Within r2SCAN with HSE06 band edges, B on Si's site in Si2ON2 [Cmc21] (remark: further charges may be stable) is found to have a zero-phonon line for electron capture in charge state 0 of 4.92 eV, a relaxation energy for electron capture in charge state 0 of 0.99 eV, an average phonon energy for electron capture in charge state 0 of 103 meV, a Huang–Rhys factor S (lower bound, electron capture, q = 0) of 9.6, a classical NMP barrier (e⁻ capture, initial charge state 0) of 3.91 eV and an emission peak energy for radiative electron capture in charge state 0 of 3.93 eV. The (0001) surface plane of O6SnSrTe [P312, no. 149] (a half-occupied layer of Sr termination above 3 O, from the bulk band edges) was studied in r²SCAN, where its ionisation energy equals 5.14 eV. Within r2SCAN+rVV10 with HSE06 band edges, nitrogen replacing tellurium in Cd3S2Te [Fdd2, no. 43] (under the most favorable growth conditions for the defect) (remark: further charges may be stable) is found to have an energy of defect formation with the Fermi level at the gap centre of 2.87 eV. Within DD-RSH-CAM, gadolinium replacing cadmium in Cd(CH4N2S)2(SCN)2·2H2O [P-1, no. 2] (remark: 4f levels left out) is found to have a (+1/-1) level relative to the valence band maximum of 3.68 eV and a (+1/-1) level's depth below the conduction band minimum of 2.78 eV.